{"compound": "thermal ALD of CoSi2 on Co/Si-terminated CoSi2(110) from Co(iPr-amd)2, then SiH4, then H2", "system": "doses: 10 Pa for 2 s then 100 Pa for 10 s then 100 Pa for 10 s, with 5 s purges, iPr-amd: N,N'-diisopropylacetamidinate", "method": "a mean-field microkinetic model on optB88-vdW//rev-vdW-DF2 (worse than guessing on published processes)", "remark": "this model missed its lab check; the precursor already loosens a ligand as it lands; the model has no sink for the precursor's carbon, so any that stays limits growth; no growth of CoSi2, with solid Si3N4 favoured; that may be false, as this functional puts deposition too far uphill", "net Co atom uptake per ALD cycle at 100 °C [atoms/nm²]": 0.00, "net Si atom uptake per ALD cycle at 100 °C [atoms/nm²]": 0.00, "net Co atom uptake per ALD cycle at 200 °C [atoms/nm²]": 0.00, "net Si atom uptake per ALD cycle at 200 °C [atoms/nm²]": 0.00, "net Co atom uptake per ALD cycle at 300 °C [atoms/nm²]": 0.033, "net Si atom uptake per ALD cycle at 300 °C [atoms/nm²]": 0.065}